DFT results

amorphous InGaZnO4 with a low mass density of 4.75 g cm⁻³, O atom (bonded to 1 In, 1 Ga and 1 Zn; 2.77 Å from the defect) at interstitial H (charge -1; as H on metal; nearest metals In at 1.7 Å, Ga at 2.8 Å, Ga at 3.5 Å and Zn at 3.7 Å) by LAK on r2SCAN geometries (remark: such values missed their lab check; a learned potential made the glass; usually not the lowest form at this charge; the sign means little, as η is near 1) → ¹⁷O quadrupolar coupling constant C_Q 4.58 MHz